{"compound": "W3VTa2", "space_group": "P4/mmm", "system": "(110) slab, 4.5-Å-thick slab", "method": "DFT (PBEsol)", "surface formation energy [J m⁻²]": 3.14}
{"compound": "PtCoO4", "space_group": "I41md", "system": "iron replacing cobalt (FeCo), site fraction 1/4", "method": "DFT (r2SCAN)", "remark": "doubtful", "energy of substitution [eV]": -0.83}
{"compound": "PbInBa2P", "system": "(010)-oriented slab, roughly 10 angstroms thick, using the ordered phase's crystallographic axes, outermost indium atoms replaced by gallium", "method": "HSEsol", "computed minimum vertical band gap [eV]": 0.295}
{"compound": "Ir6NbTi5", "space_group": "Immm", "system": "(010) slab, 10.5-Å-thick slab", "method": "r2SCAN+SOC", "electron work function [eV]": 4.45}
{"compound": "PdPtZrMg", "space_group": "F-43m", "system": "(110) slab, 11.4-Å-thick slab", "method": "DFT (PBEsol)", "remark": "doubtful", "density of states within about 0.2 eV of the Fermi energy [states/eV per atom]": 0.634}
{"compound": "AlRu2Nb", "space_group": "Fm-3m", "system": "palladium replacing ruthenium (PdRu), site fraction 1/16", "method": "DFT (PBEsol)", "energy of substitution [eV]": 0.84}
{"compound": "ZrHf2SiC4", "space_group": "P3m1", "system": "(11-20) slab, 8.7-Å-thick slab", "method": "DFT (r2SCAN)", "surface formation energy [J m⁻²]": 1.75}
{"compound": "AgAuLaGe2", "space_group": "I-4m2", "system": "(100) slab, 4.4-Å-thick slab", "method": "r2SCAN+SOC", "electron work function [eV]": 3.93}
{"compound": "RbCsAs3", "space_group": "Fmmm", "system": "potassium replacing cesium (KCs), site fraction 1/6", "method": "DFT (PBEsol)", "energy of substitution [eV]": 0.23}
{"compound": "chalcopyrite ZnSnP2", "space_group": "I-42d", "system": "Cu substituting for Sn, 1 in 8", "method": "DFT (PBEsol)", "computed largest Eg near the Fermi energy [eV]": 0.687, "computed HOMO-LUMO energy gap ΔEHL [eV]": 0.000, "measured": "undoped ZnSnP2 (I-42d): band gap = 1.45 eV (298 K)"}
{"compound": "PtPdSn4", "space_group": "P4/mmm", "system": "Cu substituting for Pt, 1 in 4", "method": "r2SCAN+D3(BJ)", "density of states within about 0.4 eV of the Fermi energy [states/eV per atom]": 0.347}
{"compound": "GaZnRu2Sc4", "space_group": "R-3m", "method": "DFT (PBEsol)", "bulk modulus B [GPa]": 122}
{"compound": "HMnNiO3", "space_group": "Cmc21", "system": "gold replacing manganese (AuMn), site fraction 1/4", "method": "DFT (PBEsol)", "computed largest Eg near the Fermi energy [eV]": 0.492, "computed HOMO-LUMO energy gap ΔEHL [eV]": 0.492}
{"compound": "Ga3RuY3Ge2", "space_group": "P-62m", "system": "(10-10) slab, 11.9-Å-thick slab", "method": "WC", "remark": "doubtful: it includes the strain energy of another functional's geometry", "surface formation energy [J m⁻²]": 1.36}
{"compound": "VGe2", "space_group": "P6222", "system": "(11-20) surface, 4.0 Å film", "method": "r2SCAN+D3(BJ)-ATM", "density of states within about 0.2 eV of the Fermi energy [states/eV per atom]": 0.629}
{"compound": "Ca4OCl6", "space_group": "P63mc", "system": "fluorine replacing oxygen (FO), site fraction 1/4", "method": "DFT (PBEsol)", "remark": "doubtful: the moment doesn't fit the electron count, so bands are partly filled on this k-mesh", "total magnetic moment per cell [μ_B]": 0.889, "largest atomic spin magnetic moment [μ_B]": 0.072}
{"compound": "Ag4Sc", "space_group": "I4/m", "system": "(110) slab, 9.2-Å-thick slab", "method": "SevenNet-0 (machine-learned potential)", "surface formation energy [J m⁻²]": 1.05}
{"compound": "CaY2Zn2", "system": "(100) film, about 12 Å thick (on the ordered crystal's own axes)", "method": "vdW-DF-C09", "density of states within about 0.2 eV of the Fermi energy [states/eV per atom]": 1.121}
{"compound": "LiTiIrSi", "space_group": "F-43m", "system": "neutral Si vacancy, 64-atom cell", "method": "vdW-DF2", "total magnetic moment per cell [μ_B]": 1.998, "largest atomic spin magnetic moment [μ_B]": 0.130}
{"compound": "CrB-type NbB", "space_group": "Cmcm", "system": "Pd substituting for Nb, 1 in 14", "method": "r2SCAN+D3(BJ)+SOC", "density of states within about 0.4 eV of the Fermi energy [states/eV per atom]": 0.292}
{"compound": "Y3Cu2Ga9", "space_group": "C2/m", "system": "Al substituting for Ga (6-fold site), 1 in 18", "method": "DFT (r2SCAN)", "remark": "doubtful: the cells may differ in a second way, such as a distortion that only some of them made, so their differences needn't come from the stated change", "energy of substitution [eV]": -0.06}
{"compound": "MoWS3Se", "space_group": "C2/m", "system": "2D sheet, 1L", "method": "r2SCAN+D3(BJ)", "remark": "doubtful", "CBM depth below vacuum [eV]": 3.92}
{"compound": "Sn2Al3PtCa3", "space_group": "P-62m", "method": "HISS+SOC", "computed E_gap [eV]": 0.00}
{"compound": "Mn3Cr2V4", "space_group": "P-3m1", "system": "(11-20) slab, 8.0-Å-thick slab", "method": "hybrid DFT (HSE06)", "remark": "doubtful: it includes the strain energy of another functional's geometry", "surface formation energy [J m⁻²]": 3.59}